Calculated properties

M-phase (P21/c) HfO₂ (1̄11) film with 5 layers of metal ions and vacuum on both sides, 6 H₂O adsorbed on each surface per 44 Å² cell by r²SCAN+rVV10 (remark: not checked against measurements; some molecules are loosely bound and turn easily; sensitive to the arrangement of H; the k-mesh can miss a band edge) -> E_vac − E_VBM averaged over both surfaces 5.74 eV, electron affinity referenced to the mean vacuum level of the two surfaces 1.10 eV, calculated band gap (counting any surface states) 4.65 eV
free-standing (100) slab of polar orthorhombic (Pca21) ZrO₂ with 6 cation layers, clean (1×2) slab, [001] polar axis by HSE06 on r²SCAN+rVV10 geometries (remark: not checked against measurements; the k-mesh can miss a band edge) -> E_vac − E_VBM averaged over both surfaces 8.30 eV, electron affinity referenced to the mean vacuum level of the two surfaces 3.20 eV, calculated band gap (counting any surface states) 5.10 eV